At the HSE06 hybrid DFT level, Pd on Si's site in 4H-SiC (P63mc) (on the hexagonal site of Si, net spin 0 μB at charge +2 and 1 μB at charge +1) (remark: such energies were too low in their lab check) shows a vertical transition energy for radiative electron capture, initial charge state +2 of 2.50 eV, a vertical photoionisation energy for electron release from charge state +1 of 3.06 eV, a classical (Franck-Condon) emission energy for radiative hole capture at charge +1 of 0.08 eV and a vertical optical ionization energy, hole to the valence band, initial charge state +2 of 0.64 eV.